{"formula": "Si7C", "sg": "I-42m", "case": "(100) surface, 12.9 Å film", "xc": "HISS", "electron affinity χ [eV]": 4.5}
{"formula": "Au₂Ag₃In₂(001) surface", "sg": "C2/m, monoclinic", "case": "13.1 Å thick", "xc": "OFR2", "E_vac − EF [eV]": 4.1}
{"formula": "Sr₂Ca₂MgCdP₄", "sg": "Cm, monoclinic", "xc": "r2SCAN", "bulk modulus B [GPa]": 49}
{"formula": "B2 RhGa", "sg": "Pm-3m", "case": "neutral Rh vacancy, 32-atom cell, Rh-rich", "xc": "r2SCAN", "E_form [eV]": 1.2}
{"formula": "MoO₃", "sg": "P4/nmm, tetragonal", "xc": "r2SCAN", "second-order elastic constant C44 [GPa]": 44.49, "isotropic Poisson ratio (VRH)": 0.227, "longitudinal sound velocity vl (polycrystalline) [km/s]": 7.137, "S-wave velocity of the polycrystalline material [km/s]": 4.239, "θD from elastic constants [K]": 577.3, "experiment": "MoO3 (Pnma): Debye temperature = 340 K (calorimetric, specific heat)"}
{"formula": "Ba8Sb5Te", "sg": "I-4", "case": "neutral Sb vacancy (site 2 of 2), 28-atom cell, from the pure elements", "xc": "PBEsol", "E_form [eV]": 1.4}
{"formula": "CuBC4N4", "sg": "P-43m", "xc": "GW (G₀W₀@r2SCAN)", "calculated largest spacing between adjacent energy levels near the Fermi level [eV]": 5.247, "calculated HOMO-LUMO gap [eV]": 5.247}
{"formula": "NbAgGe₂", "sg": "P4/nmm, tetragonal", "xc": "HSE06", "calculated E_gap [eV]": 0.0}
{"formula": "Fr₂PdBr₆(111) surface", "sg": "Fm3̄m, cubic", "case": "12.4 Å thick", "xc": "BEEF-vdW", "VBM depth below vacuum [eV]": 6.3}
{"formula": "Bi5Sb7", "sg": "Cm", "xc": "MACE-MPA-0 (machine-learned potential)", "bulk modulus B [GPa]": 33}
{"formula": "Cd2Mn3O8", "sg": "C2/m", "case": "(110) surface, 10.0 Å film", "xc": "HISS", "remark": "not the ground state", "maximum local spin moment [μB]": 2.805}
{"formula": "HfS₃", "sg": "P2₁/m, monoclinic", "case": "Co on the Hf site, 1 in every 8 substituted", "xc": "r2SCAN+rVV10", "net spin magnetisation per cell [μB]": 1, "maximum local spin moment [μB]": 1.577}
{"formula": "Ca₂SnO₄", "sg": "Pbam, orthorhombic", "case": "Pt on the Sn site, 1 in every 4 substituted", "xc": "r2SCAN", "lattice constant a [Å]": 5.739, "lattice constant b [Å]": 9.669, "lattice parameter c [Å]": 3.253, "average nearest-neighbor distance at the 6-coordinate dopant site [Å]": 2.066, "volume change per atom [%]": -0.964}
{"formula": "Si₃CGe₂", "sg": "P3m1, trigonal", "xc": "r2SCAN", "volume per atom [A^3/atom]": 17}
{"formula": "Ta₅NbN₃", "sg": "R3, rhombohedral", "case": "Ti on the Ta site (site 3 of 3), 1 in every 20 substituted", "xc": "r2SCAN", "N(E) within ~0.4 eV of EF [states/eV per atom]": 0.406}
{"formula": "double perovskite Sc₂MnNiO₆(010) surface", "case": "8.0 Å thick", "xc": "r2SCAN+rVV10", "remark": "not the ground state", "VBM depth below vacuum [eV]": 5.9}
{"formula": "Au₃Cu(001) surface", "sg": "Pmmn, orthorhombic", "case": "9.8 Å thick", "xc": "PBEsol", "E_surf [J m-2]": 1.1}
{"formula": "CrNi4", "sg": "I4/m", "case": "(110) surface, 3.9 Å film", "xc": "optB88-vdW", "E_vac − EF [eV]": 4.3}
{"formula": "Ti₃Pt₂NiSi₃", "sg": "P3m1, trigonal", "xc": "PBEsol", "wavenumber of the lowest-lying optical phonon at the Brillouin zone centre (negative if imaginary) [cm^-1]": 83.10}
{"formula": "Mg₃Cd₃Se₄Te₂", "sg": "P3m1, trigonal", "case": "Bi on the Se site (site 1 of 4), 1 in every 16 substituted", "xc": "MS-PBEl", "remark": "doubtful: the moment doesn't fit the electron count, so bands are partly filled on this k-mesh", "net spin magnetisation per cell [μB]": 0.556, "maximum local spin moment [μB]": 0.140}
{"formula": "ilmenite-type ZnSnO₃", "case": "Cd on the Sn site, Cd doping level: 25%", "xc": "r2SCAN+D3(BJ)-ATM", "net spin magnetisation per cell [μB]": 2, "maximum local spin moment [μB]": 0.313}
{"formula": "CaPd₂InGa(100) surface", "sg": "P4/nmm, tetragonal", "case": "4.3 Å thick", "xc": "r2SCAN", "remark": "doubtful", "E_vac − EF [eV]": 3.9}
{"formula": "Ti₄GaGeN₂(112̄0) surface", "sg": "P6̄m2, hexagonal", "case": "4.5 Å thick", "xc": "r2SCAN", "N(E) within ~0.2 eV of EF [states/eV per atom]": 0.719}
{"formula": "YMgZn₁₁", "sg": "P1, triclinic", "case": "large pair separation", "xc": "HSE06", "N(E) within ~0.4 eV of EF [states/eV per atom]": 0.197}
{"formula": "Na₂LaSbS₄", "sg": "P2/m, monoclinic", "xc": "PBEsol", "bulk modulus B [GPa]": 43}
{"formula": "Y₂FeCo₃", "sg": "P6₃/mmc, hexagonal", "xc": "HISS", "N(E) within ~0.4 eV of EF [states/eV per atom]": 0.409, "spin polarisation near the Fermi level [%]": -21.40, "maximum local spin moment [μB]": 2.954}
{"formula": "Ti₄C₂GeSn", "sg": "P6̄m2, hexagonal", "case": "Mg on the Sn site, 1 in every 4 substituted", "xc": "HSE06", "remark": "doubtful", "energy of substitution [eV]": 0.2}
{"formula": "Sr₂B₂S₅", "sg": "P1, triclinic", "case": "neutral antisite B on the S sublattice (site 3 of 5), 36-site supercell", "xc": "r2SCAN+D3(BJ)", "net spin magnetisation per cell [μB]": 1, "maximum local spin moment [μB]": 0.129}
{"formula": "ordered Ba₀.₅Sr₀.₂₅Ca₀.₂₅(110) surface", "sg": "F4̄3m, cubic", "case": "16.6 Å thick", "xc": "r2SCAN+SOC", "E_vac − EF [eV]": 2.6}
{"formula": "Fe₂CoPt₅Ni₂", "sg": "P2/m, monoclinic", "case": "neutral vacancy on the Co sublattice, 40-site supercell, all Δμ = 0 relative to the elemental phases", "xc": "r2SCAN", "E_form [eV]": 1.1}
{"formula": "ZrGe₂O₆(112̄0) surface", "sg": "P3̄1m, trigonal", "case": "9.8 Å thick", "xc": "HSE06", "mean NN distance [Å]": 1.863, "film thickness t from the outermost nuclear positions [Å]": 9.177, "shortest interatomic distance [Å]": 1.784}
{"formula": "Hg₂Zn₂S₃Te", "sg": "Pm, monoclinic", "case": "Br on the S site (site 3 of 6), 1 in every 12 substituted", "xc": "PBEsol", "energy of substitution [eV]": 0.3}